Y₂Au₆Al intermetallic [C2/m, No. 12] by MACE-MPA-0 (machine-learned potential) → cell volume per atom 20.6 Å³ per atom